Task: estimate the r²SCAN result for Ca6 Pd5 Sn1 (Immm).
Answer: reflectivity (450 nm) 49 %, reflectivity (550 nm) 67 %, reflectivity (633 nm) 72 % and reflectivity (650 nm) 73 %

Task: estimate the r²SCAN result for Ba2 Pd4 Pt1 Sn3 (P-4m2).
Answer: reflectivity (450 nm) 43 %, reflectivity (550 nm) 54 %, reflectivity (633 nm) 55 % and reflectivity (650 nm) 56 %

Task: estimate the r²SCAN result for Au1 Cu1 Mg3 Y3 Zn1 (P-6).
Answer: reflectivity (450 nm) 55 %, reflectivity (550 nm) 67 %, reflectivity (633 nm) 67 % and reflectivity (650 nm) 67 %

Task: estimate the r²SCAN result for C1 Sc1 Se1 Zr1 (P-6m2).
Answer: reflectivity (450 nm) 40 %, reflectivity (550 nm) 42 %, reflectivity (633 nm) 38 % and reflectivity (650 nm) 40 %